formula  space group  case  method  result
thenardite (Na2SO4)  Fddd  neutral Na vacancy, 42-atom cell  r2SCAN  avg. 1NN radial relaxation around the defect (+ outward, − inward) 0.171 Å; maximum host-atom displacement 0.351 Å
SiGeC2O8  P1  -  PBE  volume 12.6 Å³ per atom